First-principles data

## interstitial O near the interface of amorphous HfO2 on amorphous Al2O3, 1.9 Å into the amorphous Al2O3 from interface 1, bonded to 1 Al + 2 Hf at charge +2, bonded to 2 Al + 1 Hf at charge -2
HSE results
remark: one site in one model; the defect moves or rebonds away from this site; its depth differs with its charge
integrated spin density in charge state +2: 0.00 μB
nearest-neighbour distance of the O atom (O–Al), q = +2: 1.807 Å
atomic charge of O in the intrinsic atomic orbital basis, charge state +2: -0.81 e